DFT results

formula; case; theory; remark; result
amorphous Ga-Zn mixed oxide with a molar Ga-to-Zn ratio of 2:1; "Ga atom (bonded to 4 O; 3.22 Å from the defect) at interstitial H (charge -1; as H on metal; nearest metals Ga at 1.6 Å, Zn at 1.8 Å, Ga at 3.0 Å, Ga at 3.1 Å and Ga at 3.2 Å)"; HSE06 on r²SCAN geometries; "such values missed their lab check; a learned potential made the glass; usually not the lowest form at this charge; includes a lasting rearrangement of the glass"; quadrupole interaction constant C_Q of the ⁷¹Ga nucleus 16.4 MHz
amorphous form of Ga2O3; Ga atom (bonded to 5 O at 1.87 to 2.08 Å), defect-free, quenched sample 8; HSE06 on r²SCAN geometries; "such values missed their lab check; a learned potential made the glass"; quadrupole interaction constant C_Q of the ⁷¹Ga nucleus 30.5 MHz
amorphous In-Ga-Zn-O (In:Ga:Zn = 1:4:1); "Ga atom (bonded to 6 O; 4.00 Å from the defect) at an O vacancy (charge +2; the missing O was bonded to 3 Ga; nearest metals Ga at 2.4 Å, Ga at 2.7 Å, Ga at 2.9 Å, Ga at 3.3 Å and Ga at 3.5 Å)"; LAK on r²SCAN geometries; "such values missed their lab check; a learned potential made the glass"; quadrupole interaction constant C_Q of the ⁷¹Ga nucleus -22.2 MHz
amorphous Ga-Zn mixed oxide with a molar Ga-to-Zn ratio of 1:1; "Ga atom (bonded to 4 O; 3.03 Å from the defect) at an O vacancy holding two H (charge +2; as one H on metal and a hydroxyl; the missing O was bonded to 2 Ga and 1 Zn; nearest metals Zn at 1.7 Å, Ga at 1.8 Å, Ga at 3.0 Å, Ga at 3.1 Å and Ga at 3.6 Å)"; r2SCAN meta-GGA; "such values missed their lab check; a learned potential made the glass; includes a lasting rearrangement of the glass"; "quadrupole interaction constant C_Q of the ⁷¹Ga nucleus -17.8 MHz; asymmetry parameter η of the electric field gradient tensor 0.19"
amorphous Ga-Zn mixed oxide with a molar Ga-to-Zn ratio of 1:2; "Ga atom (bonded to 6 O; 3.99 Å from the defect) at an O vacancy holding one H (charge +1; as H on metal; the missing O was bonded to 2 Ga and 1 Zn; nearest metals Zn at 1.9 Å, Ga at 2.0 Å, Ga at 2.4 Å, Zn at 3.2 Å and Ga at 3.3 Å)"; r2SCAN meta-GGA; "such values missed their lab check; a learned potential made the glass"; "quadrupole interaction constant C_Q of the ⁷¹Ga nucleus -19.5 MHz; asymmetry parameter η of the electric field gradient tensor 0.53"
amorphous In-Ga mixed oxide with a molar In-to-Ga ratio of 2:1; "Ga atom (neighbours O at 1.85, 1.89 and 1.94 Å; H at 1.58 Å; nearest metal In at 3.22 Å; 1.58 Å from the defect) at an O vacancy holding one H (charge +1; as H on metal; the missing O was bonded to 1 In and 2 Ga; nearest metals Ga at 1.9 Å, Ga at 2.5 Å, In at 2.6 Å, In at 2.9 Å and Ga at 3.6 Å)"; HSE06 on r²SCAN geometries; "such values missed their lab check; a learned potential made the glass"; "quadrupole interaction constant C_Q of the ⁷¹Ga nucleus -25.2 MHz; asymmetry parameter η of the electric field gradient tensor 0.84"
amorphous In-Ga oxide (In:Ga = 1:5); "Ga atom (bonded to 5 O; 2.41 Å from the defect) at an O vacancy (charge 0; the missing O was bonded to 4 Ga; nearest metals Ga at 1.5 Å, Ga at 2.0 Å, Ga at 2.3 Å, Ga at 2.4 Å and Ga at 3.3 Å)"; r2SCAN meta-GGA; "such values missed their lab check; a learned potential made the glass"; "quadrupole interaction constant C_Q of the ⁷¹Ga nucleus -13.7 MHz; asymmetry parameter η of the electric field gradient tensor 0.50"
amorphous In-Ga-Zn-O (In:Ga:Zn = 1:2:1); "Ga atom (bonded to 4 O; 3.09 Å from the defect) at interstitial H (charge -1; as a hydroxyl; nearest metals Ga at 2.4 Å, Zn at 2.6 Å, In at 3.0 Å, Ga at 3.1 Å and Ga at 3.5 Å)"; r2SCAN meta-GGA; "such values missed their lab check; a learned potential made the glass; it may ionize in a larger cell; metals trap two of the electrons, and in HSE06 such forms are almost never as stable as charge +1; the sign means little, as η is near 1"; "quadrupole interaction constant C_Q of the ⁷¹Ga nucleus 16.4 MHz; asymmetry parameter η of the electric field gradient tensor 0.94"
amorphous In-Ga oxide (In:Ga = 1:2); Ga atom (bonded to 4 O at 1.79 to 1.92 Å), defect-free, quenched sample 4; r2SCAN meta-GGA; "such values missed their lab check; a learned potential made the glass"; "quadrupole interaction constant C_Q of the ⁷¹Ga nucleus -24.2 MHz; asymmetry parameter η of the electric field gradient tensor 0.54"
amorphous Ga-Zn oxide (Ga:Zn = 5:1); "Ga atom (bonded to 4 O; 3.02 Å from the defect) at interstitial H (charge +1; as a hydroxyl; nearest metals Ga at 2.3 Å, Zn at 2.4 Å, Zn at 2.8 Å, Ga at 3.0 Å and Ga at 3.3 Å)"; HSE06 on r²SCAN geometries; "such values missed their lab check; a learned potential made the glass"; quadrupole interaction constant C_Q of the ⁷¹Ga nucleus 25.5 MHz
amorphous In-Ga-Zn-O (In:Ga:Zn = 1:3:2); "Ga atom (bonded to 4 O; 2.93 Å from the defect) at interstitial H (charge -1; as H on metal; nearest metals Zn at 1.8 Å, In at 2.0 Å, Zn at 2.6 Å, Ga at 2.8 Å and Ga at 2.9 Å)"; LAK on r²SCAN geometries; "such values missed their lab check; a learned potential made the glass; usually not the lowest form at this charge"; quadrupole interaction constant C_Q of the ⁷¹Ga nucleus 11.8 MHz
amorphous In-Ga-Zn-O (In:Ga:Zn = 1:1:2); "Ga atom (bonded to 4 O; to 5 O without the defect; 3.18 Å from the defect) at interstitial H (charge -1; as H on metal; nearest metals Zn at 1.7 Å, Ga at 1.7 Å, Zn at 2.6 Å, Ga at 3.2 Å and In at 3.3 Å)"; r2SCAN meta-GGA; "such values missed their lab check; a learned potential made the glass; usually not the lowest form at this charge; includes a lasting rearrangement of the glass"; "quadrupole interaction constant C_Q of the ⁷¹Ga nucleus 15.7 MHz; asymmetry parameter η of the electric field gradient tensor 0.07"
amorphous In-Ga-Zn-O (In:Ga:Zn = 4:2:3); "Ga atom (bonded to 4 O; 3.54 Å from the defect) at an O vacancy holding one H (charge -1; as H on metal; the missing O was bonded to 2 In and 2 Zn; nearest metals In at 1.7 Å, In at 2.1 Å, Zn at 2.3 Å, Zn at 2.3 Å and In at 3.2 Å)"; r2SCAN meta-GGA; "such values missed their lab check; a learned potential made the glass; metals trap two of the electrons, and in HSE06 such forms are almost never as stable as charge +1"; "quadrupole interaction constant C_Q of the ⁷¹Ga nucleus 15.9 MHz; asymmetry parameter η of the electric field gradient tensor 0.50"
amorphous In-Ga oxide (In:Ga = 3:1); "Ga atom (bonded to 4 O; 2.30 Å from the defect) at an O vacancy (charge +2; the missing O was bonded to 2 In and 2 Ga; nearest metals Ga at 2.3 Å, In at 2.3 Å, Ga at 2.4 Å, In at 2.6 Å and Ga at 3.4 Å)"; LAK on r²SCAN geometries; "such values missed their lab check; a learned potential made the glass; includes a lasting rearrangement of the glass"; quadrupole interaction constant C_Q of the ⁷¹Ga nucleus 28.6 MHz
amorphous Ga-Zn mixed oxide with a molar Ga-to-Zn ratio of 1:5; "Ga atom (bonded to 4 O; 2.49 Å from the defect) at an O vacancy (charge +2; the missing O was bonded to 1 Ga and 3 Zn; nearest metals Zn at 1.8 Å, Zn at 2.1 Å, Zn at 2.3 Å, Ga at 2.5 Å and Zn at 3.2 Å)"; HSE06 on r²SCAN geometries; "such values missed their lab check; a learned potential made the glass"; quadrupole interaction constant C_Q of the ⁷¹Ga nucleus 18.8 MHz
amorphous In-Ga-Zn-O (In:Ga:Zn = 3:1:1); "Ga atom (bonded to 4 O; 3.14 Å from the defect) at interstitial H (charge -1; as H on metal; nearest metals Zn at 1.7 Å, In at 1.8 Å, Zn at 2.8 Å, Ga at 3.1 Å and In at 3.2 Å)"; HSE06 on r²SCAN geometries; "such values missed their lab check; a learned potential made the glass; usually not the lowest form at this charge"; quadrupole interaction constant C_Q of the ⁷¹Ga nucleus 15.6 MHz